DFT results

Task: estimate the HSE result for Y2CuAgSe4 in C2/m, no. 12 (C2/m ordered phase, 100% dissimilar pairs).
Answer: atomic volume 24.9 Å³ per atom

Task: estimate the HSE result for Hf3ZrO8 in P-4m2.
Answer: calculated VBM–CBM gap 6.08 eV

Task: estimate the LDA result for Ag3P11 in Cm, no. 8 (pressurized to 1.5 GPa).
Answer: hole effective mass mh* harmonically averaged over directions 0.336 mₑ

Task: estimate the r²SCAN result for zinc-blende beryllium sulphide in F-43m, no. 216 (biaxial ε∥ = +0.75%, (111) plane).
Answer: atomic volume 14.6 Å³ per atom

Task: estimate the r2SCAN+rVV10 result for AgNi2InSb in P3m1, no. 156.
Answer: DOS within ~0.2 eV of EF 0.339 states/eV per atom

Q: What does PET-OMat-S (machine-learned potential) give for K2ScTlCl6 in R3, no. 146 (R3 ordered phase, 80% dissimilar pairs)?
A: The largest normal-mode wavenumber at the simulation cell's Brillouin-zone center is 318.3 cm⁻¹ and the energy relative to the R3 ordering with 100% unlike pairs is -1.701 meV atom⁻¹.

Task: estimate the r²SCAN result for AlSr2NbO6 in P4/mmm (P4/mmm order with 67% unlike pairs).
Answer: atomic volume 11.9 Å³ per atom

Task: estimate the GGA-PBEsol result for Ba4Rh2AgAuN2 in I4/mmm, no. 139.
Answer: atomic volume 24.1 Å³ per atom

Task: estimate the WC result for LaPt4In in Cmmm.
Answer: DOS within ~0.2 eV of EF 0.398 states/eV per atom

Q: What does LDA give for CTe2 (carbon ditelluride) in Pbcn, no. 60 (biaxial ε∥ = +0.8%, (001) plane) (remark: doubtful)?
A: The hole effective mass mh* harmonically averaged over directions is 0.505 mₑ.

Task: estimate the LAK result for BiTeSe3 in P21/m, no. 11.
Answer: DOS within ~0.2 eV of EF 0.332 states/eV per atom

Q: What does HSE give for Hf4Zr4Mo3WIr4 in P-43m, no. 215?
A: The DOS within ~0.4 eV of EF is 0.642 states/eV per atom.

Task: estimate the GGA-PBEsol result for BaZrN2 in I-42d, no. 122.
Answer: elastic stiffness coefficient c13 72.44 GPa, elastic stiffness coefficient c33 74.96 GPa, elastic stiffness coefficient c44 37.15 GPa, Hill-averaged Poisson ratio 0.353, polycrystalline longitudinal elastic wave velocity vl 4.660 km s⁻¹ and aggregate shear-wave velocity VS 2.220 km s⁻¹

Task: estimate the r²SCAN result for ScNbN2 in P63/mmc, no. 194.
Answer: atomic volume 10.8 Å³ per atom

Task: estimate the r²SCAN result for LuScCu2O2Se2 in P4mm, no. 99 (-3% uniaxial deformation along [110]).
Answer: atomic volume 15.2 Å³ per atom

Task: estimate the r2SCAN+D3(BJ)-ATM result for Au3Pd7 in C2/m, no. 12.
Answer: DOS within ~0.2 eV of EF 1.156 states/eV per atom

Q: What does SevenNet-l3i5 (machine-learned potential) give for CdZrF6 (cadmium hexafluorozirconate) in P-31c, no. 163?
A: The incompressibility is 14 GPa.

Task: estimate the GGA-PBEsol result for Cu3In2Ag in Amm2, no. 38.
Answer: DOS within ~0.2 eV of EF 0.247 states/eV per atom

Task: estimate the GGA-PBEsol result for PdPt in Cmmm, no. 65.
Answer: atomic volume 14.9 Å³ per atom

Q: What does r2SCAN-L give for TaMoCN in P3m1 (P3m1 order with 12% unlike pairs)?
A: The DOS within ~0.4 eV of EF is 0.322 states/eV per atom.

Task: estimate the GGA-PBEsol result for Sc2Pd9Ga in P4/mmm, no. 123.
Answer: lowest zone-centre optic mode frequency (negative when imaginary) 76.06 cm⁻¹

Q: What does r2SCAN+SOC give for NbAu3 in Pmmn, no. 59?
A: The atomic volume is 17.3 Å³ per atom.

Q: What does HSE give for Ge3Pb8C in P3m1, no. 156?
A: The DOS within ~0.4 eV of EF is 0.218 states/eV per atom.

Task: estimate the HSEsol result for Ca5B3O9F in Cm, no. 8 (+6.75% shear, axes [100] and [010]).
Answer: calculated VBM–CBM gap 5.93 eV